{"formula": "GeSe2", "sg": "I-42d", "case": "under biaxial strain of -0.5% in the (110) plane", "xc": "PBEsol", "volume [Å³/atom]": 27}